BiSeBr [P3m1]
functional: r2SCAN+rVV10
magnetization M: 0.00 μB per atom

CsGaOCl2 [No. 57]
functional: DFT (r2SCAN)
magnetization M: 0.00 μB per atom